compound & case & theory & remark & enthalpy at 298 K relative to the separated reactants [kJ/mol] \\
\hline
intermediate in the gas-phase ligand-exchange reaction Rh(CH$_{2}$CHCH$_{2}$)$_{3}$ + Al(CH$_{3}$)$_{2}$Cl → Rh(CH$_{2}$CHCH$_{2}$)$_{2}$Cl + Al(CH$_{2}$CHCH$_{2}$)(CH$_{3}$)$_{2}$ & singlet spin state, old bonds retained alongside the new & r²SCAN-D4//ωB97X-D3(BJ) & not checked against measurements & -45.4 \\
gas-phase adduct of PtCl₂(CO)₂ with N₂H₄ preceding protonolysis to Pt(NH₂NH)Cl(CO)₂ and HCl & spin singlet & r²SCAN-D4//ωB97X-D3(BJ) & not checked against measurements & -29.4 \\
reactant complex of the gas-phase ligand exchange MoHCp(CO)3 + AlH3 → MoH2(CO)3 + AlH2Cp & spin-zero state & PW6B95-D3(BJ)//ωB97X-D3(BJ) & not checked against measurements & -51.0 \\
post-reaction complex for the gas-phase ligand metathesis MoBr$_{4}$ + AlH$_{3}$ → MoHBr$_{3}$ + AlH$_{2}$Br & triplet state & r²SCAN-D4//ωB97X-D3(BJ) & not checked against measurements & -148.9 \\